{"compound": "ordered BaSb₀.₅As₀.₅", "space_group": "Cm", "method": "PET-OMat-S (machine-learned potential)", "BaSb–BaAs mixing energy (C2/m endmembers as reference) [meV atom⁻¹]": 22.18}